DFT results

formula & space group & system & functional & mean density of states in a window of roughly ±0.2 eV centred on E$_{F}$ [states/eV per atom] \\
\hline
orthorhombic WTiO$_{4}$ & Cmmm & P = 8 GPa & PBEsol & 0.559 \\